DFT results

crystal & symmetry & case & theory & result & experimental value \\
\hline
ScInS3 & P2_1/m & - & PET-OMat-S+D3(BJ) (machine-learned potential) & min. optical phonon freq. at Γ (imag. as negative) 30.21 1/cm & - \\
PbBrI & R-3m & ε_biax = -1% in the (0001) plane & DFT (LDA) & min. optical phonon freq. at Γ (imag. as negative) 17.93 1/cm & - \\
CaAgZnSi2 & I-4m2 & ε_biax = +3% in the (001) plane & DFT (LDA) & min. optical phonon freq. at Γ (imag. as negative) 55.95 1/cm & - \\
Ca2NbN3 & C2/c & - & DFT-PBEsol & min. optical phonon freq. at Γ (imag. as negative) 82.63 1/cm; orientationally averaged electronic relative permittivity ε_r,∞ 6.902; directionally averaged long-wavelength refractive index 2.627 & - \\
TaCu2Al3 & P4/mmm & - & PET-OMat-S (machine-learned potential) & min. optical phonon freq. at Γ (imag. as negative) 80.91 1/cm & - \\
B2AsN & P-4m2 & - & DFT-PBEsol & min. optical phonon freq. at Γ (imag. as negative) 305.9 1/cm & - \\
Sr2LuSbO6 & C2/m & in the Sr2LuBiO6 lattice & DFT-PBEsol & min. optical phonon freq. at Γ (imag. as negative) 54.63 1/cm; orientationally averaged electronic relative permittivity ε_r,∞ 4.179; directionally averaged long-wavelength refractive index 2.044 & - \\
As2SSe2 & R-3m & - & HSE06+D3 & min. optical phonon freq. at Γ (imag. as negative) 47.92 1/cm & - \\
WInO4 & P21/c & -1.2% uniaxial strain along [100] & SevenNet-0 (machine-learned potential) & min. optical phonon freq. at Γ (imag. as negative) -316.3 1/cm & - \\
4H-Ge & - & P63/mmc symmetry prior to optimization & DFT (r2SCAN) & min. optical phonon freq. at Γ (imag. as negative) 51.88 1/cm; κ_l,avg (300 K) 44.75 W m-1 K-1; lattice thermal conductivity perpendicular to the c axis at 300 K 47.14 W m-1 K-1; κ_L along the c axis at 300 K 39.98 W m-1 K-1; κ_l,avg (300 K, no isotope scattering) 50.69 W m-1 K-1 & Ge (cubic, Fd-3m): thermal conductivity 0.586 W/(cm K) (300 K); Ge (phase not stated): thermal conductivity 60 W/(m K) (300 K, n-type, resistivity 1.89e-6 ohm m), thermal conductivity 58 W/(m K) (crystalline, natural isotopic composition) \\
CoPtCu10 & C2/m & - & DFT (r2SCAN) & min. optical phonon freq. at Γ (imag. as negative) 96.86 1/cm & - \\
RuSi4P4 & P1 & - & DFT-PBEsol & min. optical phonon freq. at Γ (imag. as negative) 186.7 1/cm & - \\
LaZnAl & Imm2 & - & DFT-PBEsol & min. optical phonon freq. at Γ (imag. as negative) 69.61 1/cm & - \\
Y3LuCo4 & Cm & at 7.5 gigapascals & DFT-PBEsol & min. optical phonon freq. at Γ (imag. as negative) 90.06 1/cm & - \\
Ca2YS3 & P-3m1 & +3% uniaxial strain parallel to [0001] & DFT (r2SCAN) & min. optical phonon freq. at Γ (imag. as negative) 113.8 1/cm & - \\
VTa4NbC6 & P-3m1 & - & DFT-PBEsol & min. optical phonon freq. at Γ (imag. as negative) 79.64 1/cm & - \\